Calculated properties

Q: What does r2SCAN shifted to the HSE06 gap give for rhombohedral MgAuF6 (space group R-3, #148)?
A: The theoretical blueshift of the absorption onset from the bandgap is 0.15 eV, the direct absorption onset at α = 10 μm⁻¹ is 4.15 eV, the optical absorption coefficient for vertical transitions at a wavelength of 589 nm is 0.00 per μm and the η_max of an ideal 0.5 μm thick solar cell (direct transitions only) is 4.5 %.

Task: estimate the DFT-r2SCAN result for hexagonal PdCu3Ga3 (space group P6_3/m, #176).
Answer: R at λ = 450 nm 61 %, R at λ = 550 nm 57 %, R at λ = 633 nm 55 % and R at λ = 650 nm 56 %

Task: estimate the r2SCAN+U result for EuCoO3 (space group Pnma).
Answer: net magnetization 1.20 Bohr magnetons per atom

Q: What does DFT-r2SCAN give for orthorhombic Ca2PtH4 (space group Pmmn, #59)?
A: The calcium electric field gradient (Vzz) is -0.70 ×10²¹ V/m², the asymmetry parameter of the electric field gradient at Ca is 0.62, the Ca quadrupolar coupling magnitude is 0.690 MHz and the highest NQR transition frequency for Ca is 0.142 MHz.